Simulation summary

1. CuAu-ordered GaAs0.5P0.5, (1+1) SL: PBE compression modulus 68 GPa
2. ordered Si0.5Ge0.5 [I-4m2], (3+3) SL: SevenNet-0 (machine-learned potential) compression modulus 69 GPa
3. Li4Cu2GeSb [P-4m2], (1+1) SL: MACE-MPA-0 (machine-learned potential) compression modulus 57 GPa
4. Mg2Zn2SSe2Te [Fmm2], 1 + 1 superlattice: MACE-MPA-0 (machine-learned potential) compression modulus 48 GPa
5. In4Ga2Sb3As3 [Pmn21], 2 + 2 superlattice: PET-OMat-S (machine-learned potential) compression modulus 44 GPa
6. BiRuO3 [R3c]: MACE-MPA-0 (machine-learned potential) compression modulus 123 GPa
7. Ti2NiCu [P4/nmm]: EAM (force field) compression modulus 114 GPa
8. SnMoNi6 [P2_1/m], (2+2) SL: PET-OMat-S (machine-learned potential) compression modulus 190 GPa
9. BaSrZn2N2F2 [P2_1/m], (2+2) SL: PET-MAD-S 1.6 (machine-learned potential) compression modulus 80 GPa
10. MnFeCo6 [Pmm2], (1+1) SL: MEAM (force field) compression modulus 197 GPa
11. ScNbSi2 [Pmn2_1]: PET-OMAD-S (machine-learned potential) compression modulus 134 GPa
12. PdPtAu2 [P-6m2], (1+1) SL: PBEsol compression modulus 208 GPa